Calculated properties

HSE06 predicts that CaPdSb2O6 [R3] has a calculated band gap of 2.11 eV.